Calculated properties

HISS predicts that near-interface W_Ga plus H in an a-HfO2/a-InGa3Zn2O8 stack (4.0 Å into the amorphous InGa3Zn2O8 from interface 1) (remark: one site in one model; shallow levels aren't counted; includes a wider rearrangement of the stack) has an only stable charge state within the gap of amorphous InGa3Zn2O8 of 4 e.
HSE06 gives defect complex of an oxygen vacancy and an added chlorine atom near the a-Al2O3/a-InGa3Zn2O8 heterointerface (0.7 Å into the amorphous Al2O3 from interface 1) (remark: one site in one model; shallow levels aren't counted) an only stable charge state within the gap of amorphous InGa3Zn2O8 of 1 e.